First-principles data

transition-state theory on optB88-vdW//r2SCAN+rVV10 gives the reaction WF6 → WF5* + F* at a full inhibitor layer of butanethiol (bound by BuSH → C4H9S* + ½ H2; 5.6 per nm²) on bare (100) face of TiN (1.78 nm² cell, gas at 10 Pa) (remark: not checked against measurements; an unconfirmed saddle; its electronic state is in doubt; other bonds change too; the inhibitors move aside, over an unknown barrier; the product can fall back, so it assumes a further step that takes 1 s; the reference layer relaxed to a lower form; with estimated vibrations) a log10(net TOF / s⁻¹) at 250 °C, without competing reactions of -15.3, a log10(net TOF / s⁻¹) at 400 °C, without competing reactions of -13.0 and a log10(net TOF / s⁻¹) at 550 °C, without competing reactions of -12.9.
transition-state theory on ωB97M-V//r2SCAN+rVV10 predicts that the reaction MoO2(acac)2 → MoO2(acac)* + acac* (MoO2(acac)2 = bis(acetylacetonato)dioxomolybdenum) on amorphous WO3 with 4.1 OH per nm² (a model of tungsten's native oxide) (1.46 nm² cell, gas at 10 Pa) (remark: r2SCAN+rVV10 missed its lab check on sticking probabilities; from a constrained structure, not a true saddle; one patch of a glass that a learned potential made; with estimated vibrations) has a log10(net TOF / s⁻¹) at 150 °C, without competing reactions of -10.1, a log10(net TOF / s⁻¹) at 250 °C, without competing reactions of -8.8, a log10(net TOF / s⁻¹) at 350 °C, without competing reactions of -8.1 and a log10(net TOF / s⁻¹) at 450 °C, without competing reactions of -7.6.
transition-state theory on optB88-vdW//r2SCAN+rVV10 gives the reaction HfCl4 → HfCl3* + Cl* at a full inhibitor layer of butylphosphonic acid (bound by BuPO3H2 → PC4H10O3* + ½ H2; 5.4 per nm²) on bare Cu(111) (1.48 nm² cell, gas at 10 Pa) (remark: not checked against measurements; from a constrained structure, not a true saddle; the final products' energy is unknown; the inhibitors move aside, over an unknown barrier; the top may be a constrained point on the way into the layer; with estimated vibrations) a log10(net TOF / s⁻¹) at 150 °C, without competing reactions of -36.0, a log10(net TOF / s⁻¹) at 250 °C, without competing reactions of -29.1 and a log10(net TOF / s⁻¹) at 350 °C, without competing reactions of -24.3.
transition-state theory on rev-vdW-DF2//r2SCAN+rVV10 predicts that the reaction O-H* + Ru(dmbd)(CO)3 → O-Ru(CO)3(dmbd·H)* (Ru(dmbd)(CO)3 = tricarbonyl(2,3-dimethylbutadiene)ruthenium) at a full inhibitor layer of trimethoxy(propyl)silane (bound by Si(nPr)(OMe)3 + H* → SiC5H13O2* + CH4O; 2.8 per nm²) on amorphous SiO2 with 4.1 OH/nm² (1.45 nm² cell, gas at 10 Pa) (remark: not checked against measurements; from a constrained structure, not a true saddle; one patch of a glass that a learned potential made; the final products' energy is unknown; the slab has a lower form; with estimated vibrations) has a log10(net TOF / s⁻¹) at 150 °C, without competing reactions of -65.3, a log10(net TOF / s⁻¹) at 250 °C, without competing reactions of -53.5 and a log10(net TOF / s⁻¹) at 350 °C, without competing reactions of -45.5.
transition-state theory on r2SCAN+rVV10 predicts that the reaction Mo(CO)6 → Mo(CO)6* (between the inhibitors) at a full inhibitor layer of butyl(dimethylamino)dimethylsilane (bound by SiMe2(nBu)(NMe2) → SiC8H20N* + ½ H2; 2.0 per nm²) on bare (110) face of tungsten (1.48 nm² cell, gas at 10 Pa) (remark: not checked against measurements; from a constrained structure, not a true saddle; the inhibitors move aside, over an unknown barrier; the top may be a constrained point on the way into the layer; with estimated vibrations) has a log10(net TOF / s⁻¹) at 150 °C, without competing reactions of -14.7, a log10(net TOF / s⁻¹) at 250 °C, without competing reactions of -12.3 and a log10(net TOF / s⁻¹) at 350 °C, without competing reactions of -10.7.
transition-state theory on r2SCAN+rVV10 gives the reaction [C7H5O]* + HfCp(NMe2)3 → NMe2* + [C7H5O]Hf(C5H5)(NMe2)2* (HfCp(NMe2)3 = (cyclopentadienyl)tris(dimethylamido)hafnium) at a full inhibitor layer of benzaldehyde (bound by benzaldehyde → C7H5O* + ½ H2; 2.5 per nm²), less one molecule per cell, on bare (0001) face of ruthenium (1.57 nm² cell, gas at 10 Pa) (remark: not checked against measurements; an unconfirmed saddle; the product can fall back, so it assumes a further step that takes 1 s; with estimated vibrations) a log10(net TOF / s⁻¹) at 150 °C, without competing reactions of -6.4, a log10(net TOF / s⁻¹) at 250 °C, without competing reactions of -6.6 and a log10(net TOF / s⁻¹) at 350 °C, without competing reactions of -7.9.
transition-state theory on r2SCAN+rVV10 predicts that the reaction Et2S → C2H5S* + C2H5* (Et2S = diethyl sulfide) on bare Mo(110) (1.12 nm² cell, gas at 10 Pa) (remark: this method missed its lab check on sticking probabilities; with estimated vibrations) has a log10(net TOF / s⁻¹) at 150 °C, without competing reactions of 4.3, a log10(net TOF / s⁻¹) at 250 °C, without competing reactions of 4.4, a log10(net TOF / s⁻¹) at 350 °C, without competing reactions of 4.3 and a log10(net TOF / s⁻¹) at 450 °C, without competing reactions of 4.3.
transition-state theory on HSE06-D3(BJ)//r2SCAN+rVV10 gives the reaction Ru(PhEt)(Et-chd) → Ru(PhEt)* + Et-chd (Ru(PhEt)(Et-chd) = (1-ethyl-1,4-cyclohexadiene)(ethylbenzene)ruthenium) at a full inhibitor layer of acetic acid (bound by AcOH + NH2* → C2H3O2* + NH3; 4.3 per nm²), less one molecule per cell, on amorphous Si3N4, surface groups: 4.3 NH2/nm² + 4.3 NH/nm² (1.16 nm² cell, gas at 10 Pa) (remark: not checked against measurements; crowded by its periodic images; from a constrained structure, not a true saddle; its edge-sharing tetrahedra may be unusually reactive; one patch of a glass that a learned potential made; the separated products may be too high; the slab has a lower form; with estimated vibrations) a log10(net TOF / s⁻¹) at 150 °C, without competing reactions of -16.4, a log10(net TOF / s⁻¹) at 250 °C, without competing reactions of -12.3 and a log10(net TOF / s⁻¹) at 350 °C, without competing reactions of -9.5.
transition-state theory on HSE06-D3(BJ)//r2SCAN+rVV10 predicts that the reaction Si-H* + EtOH → Si-OEt* + H2 (EtOH = ethanol) on Si(100)-(2×1) with H-Si-Si-H surface dimers (one H per dimer atom) (1.18 nm² cell, gas at 10 Pa) (remark: r2SCAN+rVV10 missed its lab check on sticking probabilities; with estimated vibrations) has a log10(net TOF / s⁻¹) at 150 °C, without competing reactions of -12.5, a log10(net TOF / s⁻¹) at 250 °C, without competing reactions of -10.0, a log10(net TOF / s⁻¹) at 350 °C, without competing reactions of -8.3 and a log10(net TOF / s⁻¹) at 450 °C, without competing reactions of -7.0.
transition-state theory on optB88-vdW//r2SCAN+rVV10 gives the reaction Ru(tmm)(CO)3 → Ru(tmm)(CO)2* + CO (Ru(tmm)(CO)3 = tricarbonyl(trimethylenemethane)ruthenium) at a full inhibitor layer of acetylacetone (enol) (bound by Hacac + OH* → C5H7O2* + H2O; 2.0 per nm²), less one molecule per cell, on amorphous TiO2 with 4.1 OH/nm² (1.46 nm² cell, gas at 10 Pa) (remark: not checked against measurements; from a constrained structure, not a true saddle; one patch of a glass that a learned potential made; with estimated vibrations) a log10(net TOF / s⁻¹) at 150 °C, without competing reactions of -12.0, a log10(net TOF / s⁻¹) at 250 °C, without competing reactions of -9.9 and a log10(net TOF / s⁻¹) at 350 °C, without competing reactions of -8.4.
transition-state theory on r2SCAN+rVV10 gives the reaction BuSH → SBu* + H* (by S-H scission; BuSH = butanethiol) on amorphous Ta2O5 with 4.7 OH per nm² (1.27 nm² cell, gas at 10 Pa) (remark: this method missed its lab check on sticking probabilities; one patch of a glass that a learned potential made; the product can fall back, so it assumes a further step that takes 1 s; the slab has a lower form; with estimated vibrations) a log10(net TOF / s⁻¹) at 150 °C, without competing reactions of -7.0, a log10(net TOF / s⁻¹) at 250 °C, without competing reactions of -8.3, a log10(net TOF / s⁻¹) at 350 °C, without competing reactions of -9.4 and a log10(net TOF / s⁻¹) at 450 °C, without competing reactions of -10.1.
transition-state theory on optB88-vdW//r2SCAN+rVV10 gives the reaction [C4H10O3P]* + Ru(tmm)(CO)3 → [C4H10O3P]Ru(tmm)(CO)2* + CO (Ru(tmm)(CO)3 = tricarbonyl(trimethylenemethane)ruthenium) at a full inhibitor layer of butylphosphonic acid (bound by BuPO3H2 → PC4H10O3* + H*; 3.8 per nm²), less one molecule per cell, on bare C54-TiSi2(001) (1.57 nm² cell, gas at 10 Pa) (remark: not checked against measurements; an unconfirmed saddle; the slab has a lower form; with estimated vibrations) a log10(net TOF / s⁻¹) at 150 °C, without competing reactions of -12.5, a log10(net TOF / s⁻¹) at 250 °C, without competing reactions of -10.6 and a log10(net TOF / s⁻¹) at 350 °C, without competing reactions of -9.2.
transition-state theory on HSE06-D3(BJ)//r2SCAN+rVV10 gives the reaction O-H* + MoOCl4 → O-MoOCl3* + HCl on OH-functionalized 4H-SiC(0001) with one group on each top-layer Si atom (0.98 nm² cell, gas at 10 Pa) (remark: r2SCAN+rVV10 missed its lab check on sticking probabilities; a higher saddle may lie on the way; an electron probably moves on adsorption; its electronic state is in doubt; on the hexagonally stacked one of this polytype's two terraces) a log10(net TOF / s⁻¹) at 150 °C, without competing reactions of -7.5, a log10(net TOF / s⁻¹) at 250 °C, without competing reactions of -6.4, a log10(net TOF / s⁻¹) at 350 °C, without competing reactions of -5.6 and a log10(net TOF / s⁻¹) at 450 °C, without competing reactions of -5.0.
transition-state theory on rev-vdW-DF2//r2SCAN+rVV10 gives the reaction O-H* + HfCl4 → O-HfCl3* + HCl at a full inhibitor layer of aniline (bound by aniline + OH* → C6H6N* + H2O; 4.3 per nm²) on amorphous InGaZnO4 with 6.9 OH/nm² (1.16 nm² cell, gas at 10 Pa) (remark: not checked against measurements; from a constrained structure, not a true saddle; one patch of a glass that a learned potential made; the slab has a lower form; the top may be a constrained point on the way into the layer; with estimated vibrations) a log10(net TOF / s⁻¹) at 150 °C, without competing reactions of -15.4, a log10(net TOF / s⁻¹) at 250 °C, without competing reactions of -12.8 and a log10(net TOF / s⁻¹) at 350 °C, without competing reactions of -11.1.
transition-state theory on rev-vdW-DF2//r2SCAN+rVV10 gives the reaction SiH4 → SiH3* + H* on Ge(100)-(2×1) with H-Ge-Ge-H surface dimers (one H per dimer atom) (1.28 nm² cell, gas at 10 Pa) (remark: this method missed its lab check on sticking probabilities; the product can fall back, so it assumes a further step that takes 1 s; with estimated vibrations) a log10(net TOF / s⁻¹) at 150 °C, without competing reactions of -15.3, a log10(net TOF / s⁻¹) at 250 °C, without competing reactions of -11.8, a log10(net TOF / s⁻¹) at 350 °C, without competing reactions of -10.2 and a log10(net TOF / s⁻¹) at 450 °C, without competing reactions of -10.2.
transition-state theory on r2SCAN+rVV10 gives the reaction RuO4 → RuO3* + O* on disordered RuO2/Ru(0001) with 3.8 OH nm⁻², a stand-in for ruthenium's native oxide (1.57 nm² cell, gas at 10 Pa) (remark: this method missed its lab check on sticking probabilities; a structure isn't fully relaxed; includes a rearrangement of the surface; its electronic state is in doubt; one patch of a glass that a learned potential made; the product can fall back, so it assumes a further step that takes 1 s; with estimated vibrations) a log10(net TOF / s⁻¹) at 150 °C, without competing reactions of -8.4, a log10(net TOF / s⁻¹) at 250 °C, without competing reactions of -6.9, a log10(net TOF / s⁻¹) at 350 °C, without competing reactions of -5.9 and a log10(net TOF / s⁻¹) at 450 °C, without competing reactions of -5.2.
transition-state theory on HSE06-D3(BJ)//r2SCAN+rVV10 gives the reaction O-H* + WF6 → O-WF5* + HF at a full inhibitor layer of acetic acid (bound by AcOH + OH* → C2H3O2* + H2O; 5.4 per nm²), less one molecule per cell, on amorphous Al2O3 with 7.2 OH/nm² (1.11 nm² cell, gas at 10 Pa) (remark: not checked against measurements; one patch of a glass that a learned potential made; the reference layer relaxed to a lower form; the slab has a lower form; with estimated vibrations) a log10(net TOF / s⁻¹) at 250 °C, without competing reactions of -13.8, a log10(net TOF / s⁻¹) at 400 °C, without competing reactions of -10.8 and a log10(net TOF / s⁻¹) at 550 °C, without competing reactions of -9.0.
transition-state theory on r2SCAN+rVV10 gives the reaction O-H* + MoO2Cl2 → O-MoO2Cl* + HCl at a full inhibitor layer of butanethiol (bound by BuSH + OH* → C4H9S* + H2O; 3.3 per nm²) on amorphous HfO2 with 6.7 OH/nm² (1.19 nm² cell, gas at 10 Pa) (remark: not checked against measurements; from a constrained structure, not a true saddle; one patch of a glass that a learned potential made; the top may be a constrained point on the way into the layer; with estimated vibrations) a log10(net TOF / s⁻¹) at 250 °C, without competing reactions of 0.6, a log10(net TOF / s⁻¹) at 400 °C, without competing reactions of 0.4 and a log10(net TOF / s⁻¹) at 550 °C, without competing reactions of 0.3.